DFT results

DFT-r2SCAN gives SrZnSeO5 (C2/c) (on the lattice of SrZnTeO5) (remark: without LO-TO splitting) a highest Γ-point phonon frequency of 641 cm-1.
DFT-PBEsol predicts that Cs4BeSb2 (R-3m, No. 166) (with the lattice vectors of Cs4BeAs2) has a calculated Eg (direct) of 1.575 eV.
DFT-r2SCAN predicts that CaWSe4 (I4_1/a, No. 88) has a hole eff. mass (directional harmonic avg.) of 1.046 m_e, an isotropic shear modulus μ (Hill approximation) of 8.68 GPa, a Young's modulus (Voigt–Reuss–Hill average) of 23.93 GPa, an elastic constant C11 of 60.78 GPa, an elastic constant C12 of 30.24 GPa and an elastic constant C13 of 26.56 GPa.
DFT-r2SCAN gives Sr4CuAu (P4/mmm, No. 123) an electronic DOS in a window of about ±0.2 eV centered on the Fermi energy of 1.095 states/eV per atom, an orientationally averaged unscreened plasma frequency of 3.291 eV, an ωp (basal plane) of 3.224 eV, a c-axis Drude plasma frequency of 3.421 eV, an orientation-averaged ρλ product of 18.31 10⁻¹⁶ Ω m² and a ρ0λ within the basal plane of 19.09 10⁻¹⁶ Ω m².
DFT-PBEsol predicts that MnCo2Pd (P4mm, No. 99) (pressurized to 6 GPa) has a total magnetic moment per atom of 1.8 μB/atom.
DFT-HSE06 predicts that HfTa3Nb4 (P4/mmm, No. 123) has a calculated energy gap of 0.0 eV.
DFT-r2SCAN predicts that LaLuO3 (Pmn2_1, No. 31) has a heat of formation of -3.6 eV atom⁻¹.
DFT-PBEsol gives ordered Mg0.4Cd0.2Hg0.4Te (R3m, No. 160) a compression modulus of 39 GPa.
RS-DDH gives Sr2ZnTe2F2 (P-4m2, No. 115) a calculated Eg (direct) of 3.042 eV.
DFT-r2SCAN predicts that Zr4RhCu (Cmmm) has a minimum optical phonon frequency ω_min at the Γ point (imaginary modes negative) of 78.00 cm-1.
SCAN gives LiAu (P4/nmm, No. 129) ((4+4) SL) an electronic DOS in a window of about ±0.4 eV centered on the Fermi energy of 0.303 states/eV per atom.
DFT-HSE06 predicts that PtAl4Sn (P4/mmm, No. 123) (with the lattice vectors of PtAl4Ge) has an electronic DOS in a window of about ±0.2 eV centered on the Fermi energy of 0.149 states/eV per atom.